According to DFT-HSE06, Pb3SnSe3Te (space group R3m) (-3% biaxial strain in the (0001) plane, other dimensions held) has a calculated smallest direct gap of 0.370 eV.
At the HISS+SOC level, MgCdZn3Se5 (space group R3m) shows a calculated smallest direct gap of 2.379 eV.
At the DFT-HSE06 level, Sc2SiGeO7 (space group Cm) (-0.75% biaxial strain in the (001) plane) shows a calculated smallest direct gap of 6.665 eV.
At the DFT-HSE06 level, Sb4AlNAs4 (space group I-4) (remark: doubtful) shows a calculated smallest direct gap of 0.559 eV.
According to evGW@r²SCAN, silicon monotelluride (space group Cmc21) (-1% (010) biaxial strain) has a calculated smallest direct gap of 1.281 eV.
According to evGW0@r²SCAN, SrBi2O4 (space group R-3m) (+3% strain applied along the [11-20] axis) has a calculated smallest direct gap of 3.707 eV.
According to PBE0, B2NP (space group Pmn21) has a calculated smallest direct gap of 2.402 eV.
At the r²SCAN+D3(BJ) level, AlBrI2 (space group Cm) shows a calculated smallest direct gap of 2.911 eV.
According to DFT-r2SCAN, KCaBiI6 (space group P312) has a calculated smallest direct gap of 3.239 eV.
According to DFT-HSE06, CsKLi2ZrSe4 (space group P2) (-1% strain applied along the [100] axis) has a calculated smallest direct gap of 3.418 eV.
At the DFT-r2SCAN level, Li3Lu2ScPt3Sn3 (space group Imm2) (in the unit cell of Li3Lu2ScPt3Ge3) shows a calculated smallest direct gap of 1.161 eV.
According to DFT-r2SCAN, GaAl5SbAs5 (space group P3m1) has a calculated smallest direct gap of 0.583 eV.
At the PBE0-1/3+SOC level, BiTeF (space group P63mc) (-2% (0001) biaxial strain) shows a calculated smallest direct gap of 2.371 eV, a strain energy Es of 5.989 meV per atom and a mean in-plane stress σ∥ (positive = tensile) of -1.680 GPa.
According to r²SCAN+D3(BJ), In3GaTe2SeS (space group Cm) has a calculated smallest direct gap of 0.885 eV.
At the DD-RSH-CAM level, Cd2HfO4 (space group C2/m) (+2.25% biaxial strain in the (001) plane, other dimensions held) shows a calculated smallest direct gap of 4.153 eV.
According to DFT-HSE06, Ga2AlAs3 (space group I-4m2) (+2% biaxial strain in the (001) plane, other dimensions held) has a calculated smallest direct gap of 1.381 eV.
According to DFT-HSE06, LaYO3 (space group P-6m2) has a calculated smallest direct gap of 3.519 eV.
At the rSCAN level, LiMgGaO3 (space group Imm2) (in the unit cell of LiMgInO3) shows a calculated smallest direct gap of 3.155 eV.
According to DD-RSH-CAM, BeZnSeTe (space group P3m1) (external pressure of 1.5 GPa) has a calculated smallest direct gap of 2.689 eV.
According to BEEF-vdW, Li2InAlSeS3 (space group P1) (+1.6% (001) biaxial strain) has a calculated smallest direct gap of 2.615 eV.
At the DFT-HSE06 level, CsNa2Au3Br6 (space group C2/m) shows a calculated smallest direct gap of 4.253 eV.
At the DFT-HSE06 level, Cu4Zr2Se3S3 (space group Cm) (-4.5% (001) biaxial strain) shows a calculated smallest direct gap of 1.012 eV.
According to optPBE-vdW, RbCdP (space group P4/nmm) has a calculated smallest direct gap of 0.539 eV.
At the HISS+SOC level, AgCu2AsS4 (space group I-42m) shows a calculated smallest direct gap of 1.714 eV.
According to DFT-HSE06, Ge2Sn2S3Se (space group Cm) (remark: doubtful: it relaxed to a cell whose proportions differ from the given one's by over 8%) has a calculated smallest direct gap of 0.511 eV and an orientationally averaged effective hole mass (harmonic average) of 0.164 m₀.
At the DFT-r2SCAN level, Rb2LiBi (space group Cmcm) (-1% (001) biaxial strain) shows a calculated smallest direct gap of 0.951 eV.
Measurements on unstrained Zn2TiO4 (cubic inverse spinel, Fd-3m) find an optical gap of 3.44 eV (direct Tauc plot, phase assigned within multiphase powder, diffuse reflectance Tauc plot). According to PBEsol+U, dizinc titanate (space group C2/m) (in the unit cell of Zn2HfO4) has a calculated smallest direct gap of 2.560 eV.
According to SCAN0, In2Ga2AlSb5 (space group I-4m2) has a calculated smallest direct gap of 1.164 eV.
According to DFT-HSE06, Ag2CuSbS4 (space group I-42m) has a calculated smallest direct gap of 0.682 eV.
When unstrained CdS (sphalerite, F-43m) is measured, the band gap is 2.42 eV (298 K). According to r²SCAN0, zinc-blende cadmium(II) sulfide (shear strain of +4.5% between the [110] and [001] directions) has a calculated smallest direct gap of 2.933 eV.
At the PBE0 level, KAuSe2O8 (space group P-1) (in the unit cell of RbAuSe2O8) shows a calculated smallest direct gap of 4.575 eV.
At the HISS level, BaV2PdO8 (space group P-3) shows a calculated smallest direct gap of 4.201 eV.